DFT results

Within DFT (PBEsol), AlWTa₂ [P4/mmm] is found to have a cell volume per atom of 16.5 Å^3/atom.